PBEsol+DMFT predicts that MnZnCr₄S₈ (F4̄3m, cubic) has a largest lasting magnetic moment of any d shell in the paramagnetic regime of 4.694 μB and a largest instantaneous d-shell moment m_inst of 4.729 μB.
HSE06 gives a substitutional Pb impurity at the Sn site (site 2 of 2) in MgGeSn₂O₆ (R3, rhombohedral) (1 in 8) a theoretical widest gap in the density of states around E_F of 1.991 eV and a theoretical highest occupied to lowest unoccupied eigenvalue gap of 1.991 eV.
r²SCAN predicts that a neutral Ni-on-As antisite in Ca6NiAs2 (P-62m) (27-atom cell, from the pure elements) has a defect formation energy of 3.73 eV.
PBEsol gives Cu substituting for Si in orthorhombic BeSiN2 (Pna21) (1 in 8) a net spin magnetic moment per cell of 3 μB and a maximum spin magnetic moment on a single atom of 0.798 μB.
HSE06 predicts that the (100) surface of Ba2InO3Cl (P4/nmm) (8.4 Å film) has an E_vac − E_VBM of 5.51 eV.
PBEsol predicts that a neutral Br-site vacancy in ordered FrCl₀.₂₅Br₀.₇₅ (Pm3̄m, cubic) (32-atom cell, from the pure elements) has a defect formation energy of 3.89 eV.
PBEsol+D3(BJ) gives the (010) surface of K2PbSeTe (P21/m) (13.5 Å film) (remark: doubtful: it includes the strain energy of another functional's geometry) a surface energy γ of 0.37 J/m2.
r²SCAN predicts that Cd₄Hg₆Se₄TeS₅ (Pm, monoclinic) has a formation energy referenced to the R3m phases of Cd₂Hg₃Se₂Te₃ and Cd₂Hg₃Se₂S₃ of 18.27 meV/atom.
r²SCAN gives CaCrF₆ (R3̄, rhombohedral) a maximum spin magnetic moment on a single atom of 1.724 μB.
r²SCAN predicts that a substitutional Se impurity at the S site in spinel Lu₂FeS₄ (1 in 16) (remark: doubtful: the cell isn't fully relaxed) has a substitutional energy of 0.49 eV.
mBEEF gives a substitutional Pd impurity at the vanadium site in tetragonal LaVO₄ (1 in 6) (remark: doubtful: it includes the strain energy of another functional's geometry) a substitutional energy of 10.54 eV.
r²SCAN+D3(BJ)+SOC gives a substitutional Se impurity at the P site in Cu₂PS₄ (I4̄2m, tetragonal) (1 in 8) a D(E) averaged from about 0.4 eV below to about 0.4 eV above E_F of 0.683 states/eV per atom.